- Tl3Sm2DyS6 [C2/m]: r2SCAN+rVV10 shifted to the HSE06 gap zero-frequency electronic refractive index 2.59, high-frequency dielectric constant 6.72, index of refraction at 589 nm 2.78, double refraction at long wavelengths 0.057, 589 nm birefringence 0.072, energy at which direct absorption first reaches 1 per micrometre 3.07 eV
- KUWO6 [Imma]: r2SCAN+U shifted to the HSE06 gap zero-frequency electronic refractive index 2.02, high-frequency dielectric constant 4.09, index of refraction at 589 nm 2.10, double refraction at long wavelengths 0.024, 589 nm birefringence 0.022, energy at which direct absorption first reaches 1 per micrometre 4.09 eV
- UNb3O10 [Fddd]: r2SCAN+U shifted to the HSE06 gap zero-frequency electronic refractive index 2.22, high-frequency dielectric constant 4.94, index of refraction at 589 nm 2.31, double refraction at long wavelengths 0.075, 589 nm birefringence 0.070, energy at which direct absorption first reaches 1 per micrometre 3.88 eV
- KBa2PaO5 [Immm]: r2SCAN shifted to the HSE06 gap with spin–orbit coupling zero-frequency electronic refractive index 1.85, high-frequency dielectric constant 3.42, index of refraction at 589 nm 1.88, double refraction at long wavelengths 0.058, 589 nm birefringence 0.062, Abbe's number 36
- Sn3GeBr8 [R-3m]: r2SCAN+rVV10 shifted to the HSE06 gap zero-frequency electronic refractive index 2.33, high-frequency dielectric constant 5.43, index of refraction at 589 nm 2.48, double refraction at long wavelengths 0.081, 589 nm birefringence 0.089, energy at which direct absorption first reaches 1 per micrometre 3.02 eV
- CaBiO3 [R3]: r2SCAN shifted to the HSE06 gap zero-frequency electronic refractive index 2.34, high-frequency dielectric constant 5.50, index of refraction at 589 nm 2.94, double refraction at long wavelengths 0.013, 589 nm birefringence 0.041, energy at which direct absorption first reaches 1 per micrometre 2.28 eV
- SbPoCl [P63mc]: r2SCAN+rVV10 shifted to the HSE06 gap zero-frequency electronic refractive index 3.44, high-frequency dielectric constant 11.8, index of refraction at 589 nm 4.50, double refraction at long wavelengths 0.300, 589 nm birefringence 1.144, energy at which direct absorption first reaches 1 per micrometre 1.46 eV
- Ba2AmWO6 [C2/m]: r2SCAN+U shifted to the HSE06 gap zero-frequency electronic refractive index 2.53, high-frequency dielectric constant 6.42, index of refraction at 589 nm 2.13, double refraction at long wavelengths 0.576, 589 nm birefringence 0.649, energy at which direct absorption first reaches 1 per micrometre 1.11 eV